DFT results

GGA-PBE gives a (100)-oriented surface of lanthanum copper germanide LaCu$_2$Ge$_2$ in I4/mmm, no. 139 (4.2 Å thick film) (remark: doubtful) an electronic DOS in a window of about ±0.2 eV centered on the Fermi energy of 0.334 states/eV per atom.

GGA-PBE gives ordered W$_{0.25}$Mo$_{0.75}$ in R-3m, no. 166 an electronic DOS in a window of about ±0.2 eV centered on the Fermi energy of 0.571 states/eV per atom and an average band velocity magnitude at E$_F$ of 7.644 10⁵ m/s.

PBE+D3(BJ) predicts that the gold cadmium antimonide AuCdSb in F-43m, no. 216 has an electronic DOS in a window of about ±0.2 eV centered on the Fermi energy of 0.305 states/eV per atom and an average band velocity magnitude at E$_F$ of 8.898 10⁵ m/s.

WC gives L12 AuCu$_3$ (111) in Pm-3m, no. 221 (8.6 Å thick film) (remark: doubtful: the k-mesh, or the interpolation on it, may be too coarse) an electronic DOS in a window of about ±0.2 eV centered on the Fermi energy of 0.182 states/eV per atom.

LDA gives a (010)-oriented surface of platinum nickel silicide PtNiSi$_2$ in Pmc2$_1$, no. 26 (11.7 Å thick film) an electronic DOS in a window of about ±0.2 eV centered on the Fermi energy of 0.479 states/eV per atom.

GGA-PBEsol predicts that a (010)-oriented surface of titanium vanadium silicide TiVSi$_4$ in Amm2, no. 38 (3.5 Å thick film) has an electronic DOS in a window of about ±0.2 eV centered on the Fermi energy of 1.221 states/eV per atom.

GGA-PBE gives a (100)-oriented surface of titanium vanadium silicide TiVSi$_2$ in Immm, no. 71 (6.8 Å thick film) an electronic DOS in a window of about ±0.2 eV centered on the Fermi energy of 0.802 states/eV per atom.

GGA-PBEsol gives B2 MgAu (110) in Pm-3m, no. 221 (18.4 Å thick film) an electronic DOS in a window of about ±0.2 eV centered on the Fermi energy of 0.317 states/eV per atom.

revPBE gives the (11-20) surface of HfWN2 in P-6m2 (4.4 Å film) an electronic DOS in a window of about ±0.2 eV centered on the Fermi energy of 0.785 states/eV per atom.

GGA-PBE gives B27 titanium monosilicide (100) (16.3 Å thick film) an electronic DOS in a window of about ±0.2 eV centered on the Fermi energy of 0.523 states/eV per atom.

rSCAN predicts that a (100) film of WP (about 8 Å thick) has an electronic DOS in a window of about ±0.2 eV centered on the Fermi energy of 0.499 states/eV per atom.

GGA-PBEsol predicts that Ti$_2$OS$_2$ in P-6m2, no. 187 has an electronic DOS in a window of about ±0.2 eV centered on the Fermi energy of 0.935 states/eV per atom.

GGA-PBE predicts that hcp lutetium (11-20) (7.0 Å thick film) has an electronic DOS in a window of about ±0.2 eV centered on the Fermi energy of 1.801 states/eV per atom.

GGA-PBE gives the (111) surface of fluorite-type CoSi2 in Fm-3m (9.2 Å film) an electronic DOS in a window of about ±0.2 eV centered on the Fermi energy of 0.704 states/eV per atom.

GGA-PBE predicts that rock-salt silicon carbide (001) (8.1 Å thick film) has an electronic DOS in a window of about ±0.2 eV centered on the Fermi energy of 0.299 states/eV per atom.

PBE+D3(BJ) predicts that a 2D sheet of Janus PtSSe (thickness of 5 layers) (remark: doubtful) has an electronic DOS in a window of about ±0.2 eV centered on the Fermi energy of 0.162 states/eV per atom.

GGA-PBEsol predicts that a (100)-oriented surface of lanthanum cobalt boride LaCo$_2$B$_2$ in I4/mmm, no. 139 (7.1 Å thick film) has an electronic DOS in a window of about ±0.2 eV centered on the Fermi energy of 0.736 states/eV per atom.

GGA-PBE predicts that WSiC$_2$ (11-20) in P3m1, no. 156 (7.7 Å thick film) has an electronic DOS in a window of about ±0.2 eV centered on the Fermi energy of 0.351 states/eV per atom.

LDA gives ordered Zr$_{0.5}$Ti$_{0.5}$Si (010) in Pmc2$_1$, no. 26 (10.3 Å thick film) an electronic DOS in a window of about ±0.2 eV centered on the Fermi energy of 0.719 states/eV per atom.

GGA-PBE gives intermetallic Mg$_5$In (10-10) in P-62m, no. 189 (14.4 Å thick film) (remark: doubtful) an electronic DOS in a window of about ±0.2 eV centered on the Fermi energy of 0.502 states/eV per atom.

GGA-PBEsol gives the (001) surface of CoNiGeSi in P21 (9.0 Å film) an electronic DOS in a window of about ±0.2 eV centered on the Fermi energy of 0.651 states/eV per atom.

GGA-PBE predicts that the hafnium cobalt nickel silicide HfCoNiSi$_2$ in I-4m2, no. 119 has an electronic DOS in a window of about ±0.2 eV centered on the Fermi energy of 0.637 states/eV per atom, a spin polarization P close to the Fermi level of 3.80 % and a maximum local spin moment of 0.471 Bohr magnetons.

PBE+rVV10L predicts that a (110)-oriented surface of manganese rhodium phosphide MnRhP$_4$ in P2/m, no. 10 (9.7 Å thick film) has an electronic DOS in a window of about ±0.2 eV centered on the Fermi energy of 0.469 states/eV per atom, a spin polarization P close to the Fermi level of -14.25 % and a maximum local spin moment of 0.688 Bohr magnetons.

r²SCAN predicts that intermetallic Co$_2$PdNi$_2$ (110) in I4mm, no. 107 (5.3 Å thick film) has an electronic DOS in a window of about ±0.2 eV centered on the Fermi energy of 0.927 states/eV per atom, a spin polarization P close to the Fermi level of -66.54 % and a maximum local spin moment of 2.177 Bohr magnetons.